Relaxed structures from a DFT study of a neutral Pb atom on Si's site in clean Si(001)-2×1, strained by +1.5% in its plane

They can include metastable forms and reference structures, such as a clean host or a free molecule. Learned potentials proposed many of the starting structures, and made any amorphous part.

A slab (H32PbSi223), relaxed in r2SCAN+rVV10 with the first 64 atoms held:
256
Lattice="15.6054 0 0 0 15.6054 0 0 0 30" pbc="T T F"
H 1.144 1.951 6
H 2.758 1.951 6
H 5.045 1.951 6
H 6.659 1.951 6
H 8.946 1.951 6
H 10.56 1.951 6
H 12.848 1.951 6
H 14.462 1.951 6
H 1.144 5.852 6
H 2.758 5.852 6
H 5.045 5.852 6
H 6.659 5.852 6
H 8.946 5.852 6
H 10.56 5.852 6
H 12.848 5.852 6
H 14.462 5.852 6
H 1.144 9.753 6
H 2.758 9.753 6
H 5.045 9.753 6
H 6.659 9.753 6
H 8.946 9.753 6
H 10.56 9.753 6
H 12.848 9.753 6
H 14.462 9.753 6
H 1.144 13.655 6
H 2.758 13.655 6
H 5.045 13.655 6
H 6.659 13.655 6
H 8.946 13.655 6
H 10.56 13.655 6
H 12.848 13.655 6
H 14.462 13.655 6
Si 0 1.951 6.955
Si 3.901 1.951 6.955
Si 7.803 1.951 6.955
Si 11.704 1.951 6.955
Si 0 5.852 6.955
Si 3.901 5.852 6.955
Si 7.803 5.852 6.955
Si 11.704 5.852 6.955
Si 0 9.753 6.955
Si 3.901 9.753 6.955
Si 7.803 9.753 6.955
Si 11.704 9.753 6.955
Si 0 13.655 6.955
Si 3.901 13.655 6.955
Si 7.803 13.655 6.955
Si 11.704 13.655 6.955
Si 0 0 8.3
Si 3.901 0 8.3
Si 7.803 0 8.3
Si 11.704 0 8.3
Si 0 3.901 8.3
Si 3.901 3.901 8.3
Si 7.803 3.901 8.3
Si 11.704 3.901 8.3
Si 0 7.803 8.3
Si 3.901 7.803 8.3
Si 7.803 7.803 8.3
Si 11.704 7.803 8.3
Si 0 11.704 8.3
Si 3.901 11.704 8.3
Si 7.803 11.704 8.3
Si 11.704 11.704 8.3
Si 1.951 0 9.639
Si 5.852 0 9.646
Si 9.753 0 9.639
Si 13.655 0 9.64
Si 1.95 3.901 9.639
Si 5.852 3.901 9.647
Si 9.753 3.901 9.639
Si 13.655 3.901 9.646
Si 1.951 7.803 9.639
Si 5.852 7.803 9.647
Si 9.754 7.803 9.639
Si 13.655 7.803 9.646
Si 1.95 11.704 9.639
Si 5.852 11.704 9.647
Si 9.753 11.704 9.639
Si 13.655 11.705 9.646
Si 1.951 1.95 10.98
Si 5.852 1.949 10.993
Si 9.753 1.95 10.98
Si 13.655 1.946 10.987
Si 1.951 5.852 10.98
Si 5.852 5.852 10.994
Si 9.753 5.852 10.98
Si 13.655 5.852 10.992
Si 1.951 9.754 10.98
Si 5.852 9.753 10.994
Si 9.753 9.754 10.98
Si 13.655 9.753 10.992
Si 1.951 13.656 10.98
Si 5.852 13.656 10.993
Si 9.753 13.656 10.98
Si 13.655 13.659 10.987
Si 0.005 1.945 12.325
Si 3.894 1.95 12.331
Si 7.81 1.948 12.331
Si 11.699 1.946 12.325
Si 0.007 5.851 12.329
Si 3.893 5.851 12.331
Si 7.811 5.851 12.331
Si 11.697 5.851 12.329
Si 0.007 9.754 12.329
Si 3.893 9.754 12.331
Si 7.811 9.753 12.331
Si 11.697 9.755 12.329
Si 0.005 13.66 12.325
Si 3.894 13.656 12.331
Si 7.81 13.656 12.331
Si 11.699 13.66 12.325
Si 0.009 0 13.678
Si 3.886 0 13.678
Si 7.81 0 13.679
Si 11.687 0 13.677
Si 0.009 3.894 13.665
Si 3.893 3.9 13.675
Si 7.819 3.899 13.673
Si 11.703 3.894 13.665
Si 0.007 7.802 13.674
Si 3.884 7.803 13.674
Si 7.812 7.802 13.675
Si 11.689 7.803 13.672
Si 0.009 11.711 13.665
Si 3.893 11.706 13.675
Si 7.819 11.705 13.673
Si 11.703 11.712 13.665
Si 5.846 0 14.999
Si 13.649 0 14.995
Si 1.945 3.889 15.03
Si 5.858 3.901 14.994
Si 9.768 3.888 15.03
Si 13.66 3.9 14.992
Si 1.945 7.803 15.044
Si 5.846 7.803 14.991
Si 9.751 7.803 15.044
Si 13.649 7.803 14.994
Si 1.945 11.716 15.031
Si 5.858 11.705 14.995
Si 9.768 11.717 15.03
Si 13.66 11.706 14.992
Si 1.948 0 15.051
Si 9.747 0 15.051
Si 5.852 1.952 16.333
Si 13.654 1.951 16.328
Si 5.852 5.853 16.325
Si 13.654 5.851 16.327
Si 5.852 9.752 16.326
Si 13.654 9.755 16.327
Si 5.852 13.653 16.332
Si 13.654 13.654 16.327
Si 1.953 1.952 16.405
Si 9.751 1.952 16.406
Si 1.935 5.834 16.38
Si 9.77 5.833 16.379
Si 1.935 9.771 16.38
Si 9.77 9.772 16.378
Si 1.953 13.654 16.405
Si 9.751 13.654 16.406
Si 3.944 1.954 17.719
Si 7.759 1.953 17.719
Si 11.743 1.952 17.709
Si 15.566 1.952 17.709
Si 3.918 5.826 17.679
Si 7.787 5.828 17.677
Si 11.745 5.851 17.711
Si 15.564 5.853 17.709
Si 3.918 9.778 17.679
Si 7.788 9.778 17.677
Si 11.745 9.754 17.711
Si 15.564 9.753 17.71
Si 3.944 13.651 17.719
Si 7.759 13.653 17.719
Si 11.743 13.652 17.709
Si 15.566 13.654 17.709
Si 3.837 7.802 18.942
Si 7.934 7.803 18.939
Si 11.782 -0.001 19.047
Si 3.987 0 19.061
Si 7.766 0.001 19.067
Si 15.576 0 19.052
Si 3.933 3.903 19.072
Si 7.718 3.905 19.066
Si 11.735 3.902 19.058
Si 15.521 3.903 19.051
Si 11.808 7.803 19.06
Si 15.556 7.803 19.062
Si 3.933 11.702 19.071
Si 7.718 11.702 19.066
Si 11.736 11.703 19.059
Si 15.522 11.703 19.052
Si 1.984 -0.001 20.276
Si 9.786 0 20.277
Si 1.912 3.901 20.279
Si 9.72 3.9 20.281
Si 1.948 7.803 20.285
Si 9.829 7.802 20.292
Si 1.913 11.704 20.279
Si 9.72 11.706 20.28
Si 5.88 0.001 20.54
Si 13.683 -0.001 20.503
Si 5.822 3.863 20.548
Si 13.625 3.901 20.517
Si 13.686 7.804 20.522
Si 5.822 11.742 20.547
Si 13.626 11.703 20.518
Pb 5.896 7.802 20.581
Si 1.944 1.95 21.591
Si 9.753 1.95 21.594
Si 1.962 5.846 21.602
Si 9.744 5.843 21.607
Si 1.962 9.759 21.603
Si 9.743 9.762 21.605
Si 1.944 13.655 21.592
Si 9.753 13.656 21.593
Si 5.85 1.931 21.937
Si 13.653 1.943 21.896
Si 13.659 5.852 21.912
Si 13.659 9.754 21.914
Si 5.851 13.676 21.936
Si 13.653 13.661 21.899
Si 5.852 5.661 22.1
Si 5.853 9.943 22.098
Si 11.593 1.84 23.118
Si 3.761 1.852 23.144
Si 0.105 2.045 23.12
Si 7.936 2.052 23.148
Si 0.122 5.744 23.133
Si 11.588 5.946 23.129
Si 11.586 9.663 23.128
Si 0.124 9.861 23.135
Si 0.107 13.556 23.122
Si 7.935 13.553 23.148
Si 3.763 13.757 23.143
Si 11.592 13.767 23.118
Si 7.962 5.696 23.209
Si 3.752 5.911 23.202
Si 3.754 9.694 23.2
Si 7.961 9.907 23.208
Si 0.987 -0.001 23.856
Si 8.823 0 23.854
Si 2.837 3.876 23.916
Si 10.738 3.884 23.874
Si 0.993 7.802 23.872
Si 8.789 7.802 23.881
Si 2.844 11.731 23.914
Si 10.73 11.724 23.871
Si 11.047 0.001 24.544
Si 11.017 7.804 24.514
Si 3.208 0.001 24.552
Si 0.604 3.883 24.56
Si 8.536 3.859 24.609
Si 3.213 7.803 24.57
Si 0.615 11.721 24.563
Si 8.529 11.745 24.609

A slab (H32PbSi223), relaxed in r2SCAN+rVV10 with the first 64 atoms held:
256
Lattice="15.6054 0 0 0 15.6054 0 0 0 30" pbc="T T F"
H 1.144 1.951 6
H 2.758 1.951 6
H 5.045 1.951 6
H 6.659 1.951 6
H 8.946 1.951 6
H 10.56 1.951 6
H 12.848 1.951 6
H 14.462 1.951 6
H 1.144 5.852 6
H 2.758 5.852 6
H 5.045 5.852 6
H 6.659 5.852 6
H 8.946 5.852 6
H 10.56 5.852 6
H 12.848 5.852 6
H 14.462 5.852 6
H 1.144 9.753 6
H 2.758 9.753 6
H 5.045 9.753 6
H 6.659 9.753 6
H 8.946 9.753 6
H 10.56 9.753 6
H 12.848 9.753 6
H 14.462 9.753 6
H 1.144 13.655 6
H 2.758 13.655 6
H 5.045 13.655 6
H 6.659 13.655 6
H 8.946 13.655 6
H 10.56 13.655 6
H 12.848 13.655 6
H 14.462 13.655 6
Si 0 1.951 6.955
Si 3.901 1.951 6.955
Si 7.803 1.951 6.955
Si 11.704 1.951 6.955
Si 0 5.852 6.955
Si 3.901 5.852 6.955
Si 7.803 5.852 6.955
Si 11.704 5.852 6.955
Si 0 9.753 6.955
Si 3.901 9.753 6.955
Si 7.803 9.753 6.955
Si 11.704 9.753 6.955
Si 0 13.655 6.955
Si 3.901 13.655 6.955
Si 7.803 13.655 6.955
Si 11.704 13.655 6.955
Si 0 0 8.3
Si 3.901 0 8.3
Si 7.803 0 8.3
Si 11.704 0 8.3
Si 0 3.901 8.3
Si 3.901 3.901 8.3
Si 7.803 3.901 8.3
Si 11.704 3.901 8.3
Si 0 7.803 8.3
Si 3.901 7.803 8.3
Si 7.803 7.803 8.3
Si 11.704 7.803 8.3
Si 0 11.704 8.3
Si 3.901 11.704 8.3
Si 7.803 11.704 8.3
Si 11.704 11.704 8.3
Si 1.951 0 9.639
Si 5.852 0 9.646
Si 9.753 0 9.639
Si 13.654 0 9.64
Si 1.951 3.901 9.639
Si 5.852 3.901 9.647
Si 9.754 3.901 9.639
Si 13.655 3.901 9.646
Si 1.95 7.803 9.639
Si 5.852 7.803 9.647
Si 9.753 7.803 9.639
Si 13.655 7.803 9.646
Si 1.951 11.705 9.639
Si 5.852 11.704 9.647
Si 9.754 11.704 9.639
Si 13.655 11.705 9.646
Si 1.951 1.95 10.98
Si 5.852 1.949 10.993
Si 9.753 1.95 10.98
Si 13.655 1.946 10.987
Si 1.951 5.852 10.98
Si 5.852 5.852 10.994
Si 9.753 5.852 10.98
Si 13.655 5.852 10.992
Si 1.951 9.754 10.98
Si 5.852 9.753 10.994
Si 9.753 9.754 10.98
Si 13.655 9.753 10.992
Si 1.951 13.656 10.98
Si 5.852 13.656 10.993
Si 9.753 13.656 10.98
Si 13.655 13.659 10.987
Si 0.005 1.945 12.325
Si 3.894 1.949 12.331
Si 7.81 1.949 12.331
Si 11.699 1.945 12.325
Si 0.007 5.85 12.329
Si 3.893 5.852 12.331
Si 7.811 5.851 12.331
Si 11.697 5.852 12.329
Si 0.007 9.754 12.329
Si 3.893 9.754 12.331
Si 7.811 9.754 12.331
Si 11.697 9.754 12.329
Si 0.005 13.66 12.325
Si 3.894 13.657 12.331
Si 7.81 13.656 12.331
Si 11.699 13.661 12.325
Si 0.017 0 13.677
Si 3.894 0 13.679
Si 7.818 0 13.678
Si 11.695 0 13.678
Si 0.001 3.893 13.665
Si 3.885 3.9 13.673
Si 7.811 3.899 13.675
Si 11.695 3.895 13.665
Si 0.015 7.802 13.672
Si 3.892 7.803 13.675
Si 7.82 7.802 13.674
Si 11.697 7.803 13.674
Si 0.001 11.711 13.665
Si 3.885 11.706 13.673
Si 7.811 11.705 13.675
Si 11.695 11.711 13.665
Si 5.858 0 14.999
Si 13.661 0 14.995
Si 1.936 3.888 15.03
Si 5.846 3.901 14.994
Si 9.759 3.889 15.03
Si 13.649 3.9 14.992
Si 1.952 7.803 15.044
Si 5.858 7.803 14.991
Si 9.759 7.803 15.044
Si 13.661 7.803 14.994
Si 1.936 11.717 15.03
Si 5.846 11.705 14.994
Si 9.759 11.716 15.03
Si 13.649 11.706 14.992
Si 1.957 0 15.051
Si 9.756 0 15.051
Si 5.852 1.952 16.332
Si 13.655 1.951 16.327
Si 5.852 5.854 16.325
Si 13.655 5.851 16.327
Si 5.852 9.752 16.325
Si 13.655 9.754 16.327
Si 5.852 13.653 16.333
Si 13.655 13.654 16.328
Si 1.953 1.952 16.406
Si 9.751 1.952 16.405
Si 1.934 5.833 16.378
Si 9.769 5.834 16.38
Si 1.934 9.772 16.379
Si 9.769 9.771 16.38
Si 1.953 13.654 16.406
Si 9.751 13.654 16.405
Si 3.945 1.952 17.719
Si 7.76 1.954 17.719
Si 11.743 1.951 17.709
Si 15.567 1.954 17.71
Si 3.916 5.827 17.677
Si 7.786 5.827 17.679
Si 11.746 5.852 17.71
Si 15.564 5.851 17.711
Si 3.916 9.777 17.677
Si 7.786 9.779 17.679
Si 11.746 9.752 17.71
Si 15.564 9.754 17.711
Si 3.944 13.652 17.719
Si 7.76 13.652 17.719
Si 11.743 13.654 17.709
Si 15.567 13.653 17.71
Si 3.77 7.802 18.938
Si 7.867 7.803 18.942
Si 15.527 0 19.047
Si 3.938 0 19.067
Si 7.717 0 19.061
Si 11.734 0 19.052
Si 3.985 3.904 19.066
Si 7.771 3.904 19.071
Si 11.788 3.902 19.052
Si 15.574 3.902 19.059
Si 11.754 7.802 19.063
Si 15.501 7.803 19.06
Si 3.986 11.701 19.066
Si 7.771 11.702 19.071
Si 11.788 11.702 19.052
Si 15.574 11.703 19.058
Si 1.918 0 20.278
Si 9.72 0 20.276
Si 1.984 3.899 20.28
Si 9.791 3.902 20.279
Si 1.875 7.803 20.292
Si 9.756 7.803 20.285
Si 1.984 11.706 20.28
Si 9.792 11.704 20.279
Si 5.824 -0.001 20.539
Si 13.627 0 20.504
Si 5.882 3.863 20.547
Si 13.684 3.902 20.519
Si 13.623 7.802 20.523
Si 5.882 11.743 20.547
Si 13.684 11.704 20.518
Pb 5.808 7.803 20.58
Si 1.951 1.95 21.594
Si 9.759 1.951 21.591
Si 1.962 5.843 21.605
Si 9.742 5.847 21.603
Si 1.96 9.762 21.606
Si 9.742 9.759 21.602
Si 1.95 13.656 21.594
Si 9.76 13.655 21.591
Si 5.853 1.93 21.936
Si 13.657 1.943 21.899
Si 13.65 5.851 21.914
Si 13.651 9.753 21.913
Si 5.853 13.675 21.936
Si 13.657 13.662 21.897
Si 5.852 5.662 22.098
Si 5.852 9.944 22.099
Si 0.112 1.838 23.119
Si 7.941 1.85 23.143
Si 11.597 2.048 23.12
Si 3.769 2.052 23.148
Si 11.58 5.745 23.135
Si 0.118 5.943 23.128
Si 0.117 9.66 23.129
Si 11.581 9.861 23.134
Si 3.768 13.553 23.148
Si 11.598 13.559 23.12
Si 0.112 13.766 23.118
Si 7.942 13.753 23.143
Si 3.744 5.699 23.209
Si 7.951 5.911 23.201
Si 7.951 9.694 23.201
Si 3.743 9.908 23.208
Si 2.882 0 23.854
Si 10.716 0 23.855
Si 0.97 3.881 23.873
Si 8.861 3.874 23.915
Si 2.917 7.803 23.883
Si 10.71 7.803 23.872
Si 0.968 11.722 23.874
Si 8.865 11.729 23.916
Si 0.658 -0.001 24.546
Si 0.687 7.801 24.513
Si 8.496 -0.001 24.55
Si 3.172 3.86 24.608
Si 11.092 3.883 24.561
Si 8.49 7.802 24.571
Si 3.17 11.746 24.608
Si 11.096 11.722 24.561

A slab (H32PbSi223), relaxed in r2SCAN+rVV10 with the first 64 atoms held:
256
Lattice="15.6054 0 0 0 15.6054 0 0 0 30" pbc="T T F"
H 1.144 1.951 6
H 2.758 1.951 6
H 5.045 1.951 6
H 6.659 1.951 6
H 8.946 1.951 6
H 10.56 1.951 6
H 12.848 1.951 6
H 14.462 1.951 6
H 1.144 5.852 6
H 2.758 5.852 6
H 5.045 5.852 6
H 6.659 5.852 6
H 8.946 5.852 6
H 10.56 5.852 6
H 12.848 5.852 6
H 14.462 5.852 6
H 1.144 9.753 6
H 2.758 9.753 6
H 5.045 9.753 6
H 6.659 9.753 6
H 8.946 9.753 6
H 10.56 9.753 6
H 12.848 9.753 6
H 14.462 9.753 6
H 1.144 13.655 6
H 2.758 13.655 6
H 5.045 13.655 6
H 6.659 13.655 6
H 8.946 13.655 6
H 10.56 13.655 6
H 12.848 13.655 6
H 14.462 13.655 6
Si 0 1.951 6.955
Si 3.901 1.951 6.955
Si 7.803 1.951 6.955
Si 11.704 1.951 6.955
Si 0 5.852 6.955
Si 3.901 5.852 6.955
Si 7.803 5.852 6.955
Si 11.704 5.852 6.955
Si 0 9.753 6.955
Si 3.901 9.753 6.955
Si 7.803 9.753 6.955
Si 11.704 9.753 6.955
Si 0 13.655 6.955
Si 3.901 13.655 6.955
Si 7.803 13.655 6.955
Si 11.704 13.655 6.955
Si 0 0 8.3
Si 3.901 0 8.3
Si 7.803 0 8.3
Si 11.704 0 8.3
Si 0 3.901 8.3
Si 3.901 3.901 8.3
Si 7.803 3.901 8.3
Si 11.704 3.901 8.3
Si 0 7.803 8.3
Si 3.901 7.803 8.3
Si 7.803 7.803 8.3
Si 11.704 7.803 8.3
Si 0 11.704 8.3
Si 3.901 11.704 8.3
Si 7.803 11.704 8.3
Si 11.704 11.704 8.3
Si 1.952 0 9.633
Si 5.853 0 9.647
Si 9.753 0 9.638
Si 13.654 0 9.647
Si 1.95 3.9 9.638
Si 5.852 3.901 9.647
Si 9.753 3.901 9.639
Si 13.654 3.901 9.647
Si 1.951 7.803 9.637
Si 5.852 7.803 9.647
Si 9.754 7.803 9.639
Si 13.655 7.803 9.647
Si 1.95 11.705 9.638
Si 5.852 11.705 9.647
Si 9.753 11.704 9.639
Si 13.654 11.705 9.647
Si 1.952 1.946 10.973
Si 9.753 1.95 10.979
Si 13.653 1.95 10.995
Si 5.853 1.95 10.995
Si 1.951 5.852 10.976
Si 5.852 5.852 10.994
Si 9.753 5.852 10.98
Si 13.654 5.852 10.994
Si 1.951 9.753 10.976
Si 5.852 9.754 10.994
Si 9.753 9.753 10.98
Si 13.654 9.754 10.994
Si 1.952 13.659 10.973
Si 5.853 13.655 10.995
Si 9.753 13.656 10.979
Si 13.653 13.655 10.995
Si 0.012 1.944 12.324
Si 3.89 1.947 12.326
Si 7.812 1.95 12.333
Si 11.693 1.95 12.332
Si 0.01 5.851 12.328
Si 3.891 5.852 12.328
Si 7.811 5.852 12.331
Si 11.695 5.851 12.331
Si 0.01 9.754 12.328
Si 3.891 9.754 12.328
Si 7.811 9.753 12.331
Si 11.695 9.754 12.331
Si 0.013 13.661 12.324
Si 3.89 13.659 12.326
Si 7.813 13.655 12.333
Si 11.693 13.656 12.332
Si 0.007 0 13.678
Si 3.884 0 13.676
Si 7.811 0 13.68
Si 11.685 0 13.678
Si 0.025 3.893 13.661
Si 3.886 3.897 13.666
Si 7.82 3.901 13.676
Si 11.694 3.901 13.676
Si 0.011 7.802 13.672
Si 3.884 7.803 13.671
Si 7.81 7.802 13.676
Si 11.689 7.803 13.673
Si 0.025 11.712 13.661
Si 3.886 11.709 13.666
Si 7.82 11.703 13.676
Si 11.694 11.705 13.676
Si 1.945 0 15.05
Si 5.845 0 14.996
Si 13.646 0 14.996
Si 1.955 3.899 15.044
Si 5.848 3.893 14.978
Si 13.672 3.886 14.972
Si 1.948 7.803 15.046
Si 5.844 7.803 14.99
Si 9.75 7.803 15.046
Si 13.653 7.802 14.987
Si 1.955 11.706 15.045
Si 5.848 11.712 14.978
Si 13.672 11.719 14.972
Si 9.747 0 15.054
Si 9.757 3.905 15.054
Si 9.757 11.7 15.054
Si 5.847 1.954 16.325
Si 13.651 1.951 16.327
Si 5.84 5.839 16.307
Si 13.675 5.832 16.295
Si 5.84 9.766 16.308
Si 13.675 9.773 16.295
Si 5.847 13.651 16.324
Si 13.651 13.654 16.327
Si 1.948 1.952 16.405
Si 9.749 1.954 16.41
Si 1.953 5.851 16.401
Si 9.755 5.861 16.411
Si 9.755 9.745 16.411
Si 1.953 9.755 16.401
Si 1.948 13.654 16.405
Si 9.749 13.651 16.409
Si 3.94 1.952 17.712
Si 7.754 1.957 17.711
Si 11.741 1.954 17.716
Si 15.56 1.951 17.71
Si 3.943 5.85 17.709
Si 7.74 5.842 17.693
Si 11.778 5.829 17.677
Si 15.567 5.852 17.704
Si 3.943 9.755 17.71
Si 7.74 9.764 17.694
Si 11.778 9.775 17.678
Si 15.567 9.754 17.705
Si 7.754 13.649 17.711
Si 11.741 13.65 17.716
Si 3.94 13.652 17.711
Si 15.56 13.655 17.71
Si 12.011 7.802 18.933
Si 7.748 0 19.047
Si 15.519 3.905 19.05
Si 7.613 7.802 18.991
Si 15.519 11.702 19.05
Si 3.979 0 19.052
Si 11.772 -0.001 19.057
Si 15.563 0 19.056
Si 3.933 3.903 19.06
Si 7.711 3.909 19.061
Si 11.738 3.907 19.067
Si 0 7.803 19.055
Si 3.975 7.803 19.054
Si 3.933 11.702 19.06
Si 7.711 11.697 19.061
Si 11.738 11.697 19.066
Si 1.977 0 20.27
Si 9.714 3.849 20.278
Si 1.912 3.902 20.27
Si 1.994 7.803 20.271
Pb 9.856 7.798 20.315
Si 1.912 11.705 20.27
Si 9.715 11.752 20.278
Si 9.756 15.603 20.263
Si 5.87 0 20.522
Si 13.673 0.001 20.519
Si 5.817 3.902 20.53
Si 13.627 3.902 20.524
Si 5.834 7.803 20.544
Si 13.75 7.804 20.533
Si 5.818 11.704 20.53
Si 13.627 11.704 20.524
Si 9.729 1.913 21.578
Si 1.942 1.951 21.584
Si 1.95 5.852 21.585
Si 1.95 9.755 21.584
Si 1.942 13.655 21.585
Si 9.729 13.688 21.579
Si 9.745 5.631 21.782
Si 9.746 9.967 21.778
Si 5.849 1.95 21.917
Si 13.644 1.952 21.91
Si 5.85 5.846 21.936
Si 13.661 5.848 21.926
Si 5.851 9.76 21.935
Si 13.66 9.758 21.926
Si 5.849 13.656 21.918
Si 13.644 13.655 21.911
Si 3.772 1.848 23.123
Si 11.557 1.87 23.092
Si 0.112 2.052 23.123
Si 7.915 2.064 23.136
Si 0.128 5.746 23.131
Si 3.771 5.951 23.131
Si 3.771 9.656 23.131
Si 0.129 9.858 23.13
Si 7.916 13.541 23.137
Si 0.112 13.552 23.124
Si 11.558 13.742 23.094
Si 3.772 13.759 23.123
Si 7.878 5.721 23.236
Si 11.641 5.941 23.25
Si 11.639 9.67 23.247
Si 7.879 9.884 23.235
Si 0.991 -0.001 23.85
Si 8.784 0 23.829
Si 2.892 3.898 23.858
Si 10.709 3.924 23.912
Si 1.002 7.802 23.858
Si 8.769 7.802 23.907
Si 2.892 11.71 23.857
Si 10.709 11.689 23.913
Si 3.216 0.001 24.536
Si 11.008 0.004 24.501
Si 0.667 3.895 24.544
Si 3.225 7.804 24.541
Si 0.667 11.708 24.544
Si 11.001 7.806 24.577
Si 8.45 3.859 24.654
Si 8.45 11.746 24.653
